Simulation summary

compound & symmetry & system & theory & remark & result \\
\hline
tetragonal CrN & No. 87 & chromium-site tungsten (W$_{\mathrm{Cr}}$), on 1 of 12 sublattice sites & HSE12 & doubtful: the cell isn't fully relaxed & DOS near E$_F$ (about ±0.4 eV) 0.217 states/eV per atom \\
Hf4Ti4C5 & R3m & P substituting for C (site 3 of 3), 1 in 10 & HISS & - & DOS near E$_F$ (about ±0.4 eV) 0.296 states/eV per atom \\
rhombohedral ScSnO$_2$ & No. 166 & tin-site arsenic (As$_{\mathrm{Sn}}$), on 1 of 7 sublattice sites & r2SCAN+rVV10 & - & DOS near E$_F$ (about ±0.4 eV) 0.130 states/eV per atom \\
YZr5N6 & C2/m & - & DFT-r2SCAN & - & DOS near E$_F$ (about ±0.4 eV) 0.286 states/eV per atom \\
monoclinic AgGa$_2$Al$_5$ & No. 12 & - & optB88-vdW & - & DOS near E$_F$ (about ±0.4 eV) 0.347 states/eV per atom \\
monoclinic CaY$_2$HfAs$_4$ & No. 10 & hafnium-site vanadium, on 1 of 4 sublattice sites & DFT-PBEsol & - & DOS near E$_F$ (about ±0.4 eV) 0.253 states/eV per atom; near-E$_F$ spin polarization 29.33 %; total spin moment m$_s$ of the cell 1.264 Bohr magnetons; maximum local spin moment 1.427 Bohr magnetons \\
Al2PAs & R-3m & neutral As-on-Al antisite (next to 6 As), 32-atom cell & HSE12s & - & DOS near E$_F$ (about ±0.4 eV) 0.230 states/eV per atom \\
cubic K$_2$TaSnO$_6$ & No. 225 & neutral tin self-interstitial (Sn$_{\mathrm{i}}$), 30-atom simulation cell & DFT-HSE06 & - & DOS near E$_F$ (about ±0.4 eV) 0.085 states/eV per atom \\
tetragonal Fe$_2$Pt$_9$Au & No. 123 & - & DFT-r2SCAN & - & DOS near E$_F$ (about ±0.4 eV) 0.732 states/eV per atom; near-E$_F$ spin polarization -11.48 %; maximum local spin moment 3.579 Bohr magnetons \\
Ba2NiSi3 & P-62m & - & DFT-PBEsol & - & DOS near E$_F$ (about ±0.4 eV) 0.385 states/eV per atom \\
triclinic LaFeAl$_{11}$ & No. 2 & neutral aluminum vacancy (V$_{\mathrm{Al}}$) (next to 8 Al and 1 Fe), 26-atom simulation cell & TASK & - & DOS near E$_F$ (about ±0.4 eV) 0.393 states/eV per atom \\
trigonal Ni$_6$AuAg$_3$InSn & No. 156 & - & rev-vdW-DF2 & - & DOS near E$_F$ (about ±0.4 eV) 1.027 states/eV per atom \\
monoclinic ZrSi & No. 15 & - & DFT-r2SCAN & - & DOS near E$_F$ (about ±0.4 eV) 0.329 states/eV per atom \\
TiNbSn4 & I4/mcm & neutral Nb-on-Sn antisite, 24-atom cell & DFT-PBEsol & - & DOS near E$_F$ (about ±0.4 eV) 0.678 states/eV per atom \\
orthorhombic Cr$_3$C$_2$ & No. 63 & - & DFT-HSE06 & - & DOS near E$_F$ (about ±0.4 eV) 0.454 states/eV per atom \\
rhombohedral Rh$_3$Zn & No. 166 & - & DFT-PBEsol & - & DOS near E$_F$ (about ±0.4 eV) 1.173 states/eV per atom \\